Simulation summary

r2SCAN run on hcp Ru (11-22)[1-100] symmetric tilt grain boundary containing Ag, one solute atom per 0.95 nm² (remark: this method missed its lab check) finished: solute binding energy at the most stable site relative to a substitutional site in bulk Ru, negative if bound = -0.47 eV